Formula, System, Functional, Remark, Result
Rh(acac)(CO)2 adsorbed on the Rh(100) surface, acac: acetylacetonate, detailed balance with unit sticking on optB88-vdW//rev-vdW-DF2, the same calculation in rev-vdW-DF2 missed its lab check on binding energies, log10 k_des (s⁻¹) at 200 °C -22.8; log10 k_des (s⁻¹) at 300 °C -15.3; log10 k_des (s⁻¹) at 400 °C -10.1
"Si(100)-(2×1) with 0.5 ML OH and 0.5 ML H (one of each on every dimer, OH all on one side of the row)", "band of the O-H stretch of OH bonded to Si (one mode per cell) at the reacting site before the step O-H* + O-MoO2Cl* → (O)2MoO2* + HCl (earlier: MoO2Cl2 binds at O-H and loses Cl as HCl), cell area 1.2 nm²", GGA-PBEsol, another conformer than in r2SCAN+rVV10, mean length of the bonds involved in the stretch 0.973 Å